Simulation summary

Formula	Symmetry	Theory	Remark	Result
CsSmGeS4	P212121	r2SCAN+rVV10 and r2SCAN	signs depend on the cell's orientation	piezoelectric modulus e14 0.01 C m⁻²; piezoelectric modulus e25 -0.02 C m⁻²; piezoelectric modulus e36 0.04 C m⁻²
MgW4O12	P1	r2SCAN+U and HSE06	signs depend on the cell's orientation	piezoelectric modulus e31 -0.49 C m⁻²; piezoelectric modulus e32 -0.73 C m⁻²; piezoelectric modulus e33 1.04 C m⁻²; piezoelectric modulus e34 -0.22 C m⁻²; piezoelectric modulus e35 0.13 C m⁻²; piezoelectric modulus e36 0.03 C m⁻²